Simulation summary

CsMgF3 (space group Pm-3m, #221), +3% uniaxial strain along [111], other dimensions held / r²SCAN / electron effective mass m*: 0.44 m_e